Within DFT (PBE), a (110) slab of cubic elemental manganese (Fm-3m, #225) (d_slab = 16.1 Å) (remark: doubtful) is found to have an average nearest-neighbor distance of 2.393 angstrom, a z_max − z_min of the slab's atomic positions of 14.50 angstrom and a separation of the closest pair of atoms of 2.272 angstrom.
Within r2SCAN+D3(BJ), a freestanding sheet of monoclinic ordered GaSe0.25S0.75 (Cm, #8) (3-layer) is found to have an average nearest-neighbor distance of 2.347 angstrom, a thickness d from the bottommost to the topmost atom of 20.35 angstrom and a mean layer spacing of 7.817 angstrom.
A (100) slab of tetragonal Ni-Mn-Ga compound Ni2MnGa (I4/mmm, #139) (d_slab = 3.8 Å) was studied in DFT (PBE), where its average nearest-neighbor distance equals 2.443 angstrom, its z_max − z_min of the slab's atomic positions equals 2.299 angstrom and its separation of the closest pair of atoms equals 2.440 angstrom.
Within DFT (PBE), a (11-20) slab of gray arsenic (R-3m, #166) (d_slab = 9.5 Å) is found to have an average nearest-neighbor distance of 2.432 angstrom, a z_max − z_min of the slab's atomic positions of 7.333 angstrom and a separation of the closest pair of atoms of 2.360 angstrom.
A (001) slab of C54-titanium disilicide (d_slab = 10.7 Å) was studied in DFT (PBE), where its average nearest-neighbor distance equals 2.519 angstrom, its z_max − z_min of the slab's atomic positions equals 8.555 angstrom and its separation of the closest pair of atoms equals 2.490 angstrom.
A sheet of In4TeS3 was studied in DFT (PBE), where its average nearest-neighbor distance equals 2.592 angstrom, its thickness d from the bottommost to the topmost atom equals 5.514 angstrom, its cell length a equals 4.029 angstrom, its lattice parameter b equals 6.933 angstrom, its avg. distance from Te to its 3 NNs equals 2.824 angstrom and its avg. distance from S to its 3 NNs equals 2.566 angstrom.
Within PBE+D3(BJ), a freestanding sheet of orthorhombic diindium pentatelluride (Cmc2_1, #36) (2-layer) is found to have an average nearest-neighbor distance of 2.829 angstrom, a thickness d from the bottommost to the topmost atom of 10.90 angstrom and a mean layer spacing of 6.690 angstrom.
A (11-20) slab of magnesium metagermanate ilmenite (d_slab = 7.4 Å) was studied in DFT (LDA), where its average nearest-neighbor distance equals 1.869 angstrom, its z_max − z_min of the slab's atomic positions equals 6.635 angstrom and its separation of the closest pair of atoms equals 1.788 angstrom.
Within PBE+D3(BJ), a freestanding sheet of rhombohedral ordered NiS0.5Te0.5 (R3m, #160) (2-layer) is found to have an average nearest-neighbor distance of 2.317 angstrom, a thickness d from the bottommost to the topmost atom of 9.375 angstrom and a mean layer spacing of 6.010 angstrom.
Within DFT (PBE), the (100) surface of SrZrO3 (Pnma) (11.8 Å film) is found to have an average nearest-neighbor distance of 2.127 angstrom, a z_max − z_min of the slab's atomic positions of 10.70 angstrom and a separation of the closest pair of atoms of 1.934 angstrom.
Within DFT (r2SCAN), a (0001) slab of hexagonal tungsten silicide (d_slab = 8.8 Å) is found to have an average nearest-neighbor distance of 2.487 angstrom, a z_max − z_min of the slab's atomic positions of 6.733 angstrom and a separation of the closest pair of atoms of 2.428 angstrom.
Within DFT (PBE), a (110) slab of tetragonal yttrium scandium nitride (YScN2) (P4/mmm, #123) (d_slab = 14.2 Å) is found to have an average nearest-neighbor distance of 2.273 angstrom, a z_max − z_min of the slab's atomic positions of 11.94 angstrom and a separation of the closest pair of atoms of 2.142 angstrom.
Within DFT (PBEsol), a (10-10) slab of hexagonal zinc telluride (P6_3mc, #186) (d_slab = 12.4 Å) is found to have an average nearest-neighbor distance of 2.552 angstrom, a z_max − z_min of the slab's atomic positions of 11.66 angstrom and a separation of the closest pair of atoms of 2.394 angstrom.
Within DFT (PBE), the (010) surface of TaWMo (Fmm2) (11.5 Å film) is found to have an average nearest-neighbor distance of 2.731 angstrom, a z_max − z_min of the slab's atomic positions of 9.264 angstrom and a separation of the closest pair of atoms of 2.689 angstrom.
Within DFT (PBE), the (001) surface of Zr2GeSi3 (C2/m) (7.4 Å film) is found to have an average nearest-neighbor distance of 2.560 angstrom, a z_max − z_min of the slab's atomic positions of 5.725 angstrom and a separation of the closest pair of atoms of 2.387 angstrom.
A (11-20) slab of hexagonal Au-Ag-Sn compound Au2AgSn (P-6m2, #187) (d_slab = 4.2 Å) was studied in DFT (LDA), where its average nearest-neighbor distance equals 2.684 angstrom, its z_max − z_min of the slab's atomic positions equals 2.090 angstrom and its separation of the closest pair of atoms equals 2.665 angstrom.
Within DFT (PBE), the (100) surface of RbAlO2 (Pna21) (8.5 Å film) is found to have an average nearest-neighbor distance of 2.000 angstrom, a z_max − z_min of the slab's atomic positions of 7.232 angstrom and a separation of the closest pair of atoms of 1.712 angstrom.
Within DFT (PBEsol), a (110) slab of Heusler Co2MnGa (Fm-3m, #225) (d_slab = 8.0 Å) is found to have an average nearest-neighbor distance of 2.393 angstrom, a z_max − z_min of the slab's atomic positions of 6.258 angstrom and a separation of the closest pair of atoms of 2.339 angstrom.
A (110) slab of CsCl-type LiAg (d_slab = 9.0 Å) was studied in DFT (PBE), where its average nearest-neighbor distance equals 2.723 angstrom, its z_max − z_min of the slab's atomic positions equals 7.113 angstrom and its separation of the closest pair of atoms equals 2.680 angstrom.
Within DFT (r2SCAN), a freestanding sheet of ordered In0.5Ga0.5Te is found to have an average nearest-neighbor distance of 2.647 angstrom, a thickness d from the bottommost to the topmost atom of 5.288 angstrom, a cell length a of 4.201 angstrom, a lattice parameter b of 7.298 angstrom, an avg. distance from In to its 4 NNs of 2.792 angstrom and an avg. distance from Ga to its 4 NNs of 2.665 angstrom.
Within DFT (PBEsol), the (110) surface of Fe (Fm-3m) (6.0 Å film) (remark: doubtful) is found to have an average nearest-neighbor distance of 2.296 angstrom, a z_max − z_min of the slab's atomic positions of 4.558 angstrom and a separation of the closest pair of atoms of 2.279 angstrom.
Within PBE+D3(BJ), Hf3TiSe8 (C2/m) (remark: doubtful: the cell's symmetry or starting geometry may have kept it from a lower structure) is found to have an average nearest-neighbor distance of 2.616 angstrom.
The (100) surface of SrSnP (P4/nmm) (6.5 Å film) was studied in DFT (PBEsol), where its average nearest-neighbor distance equals 2.620 angstrom, its z_max − z_min of the slab's atomic positions equals 4.295 angstrom and its separation of the closest pair of atoms equals 2.417 angstrom.
Within DFT (PBE), a (010) slab of orthorhombic Fe-Co-Pt compound Fe2CoPt (Immm, #71) (d_slab = 6.4 Å) is found to have an average nearest-neighbor distance of 2.477 angstrom, a z_max − z_min of the slab's atomic positions of 4.216 angstrom and a separation of the closest pair of atoms of 2.447 angstrom.